Calculated properties

Calculations on rhombohedral As2 Ba1 Na4 (R-3m, #166) with r²SCAN (remark: doubtful) yield a static dielectric constant of 19.
Calculations on FeB-type MnB ((100) in-plane biaxial strain of -2%) with r²SCAN yield a density of states within about 0.2 eV of the Fermi level of 0.224 states/eV per atom, a spin polarisation near the Fermi level of -15.01 %, a largest spin moment on one atom of 2.211 μB, an energy relative to the unstrained cell of 12.19 meV/atom and a mean in-plane stress, positive in tension of -12.04 GPa.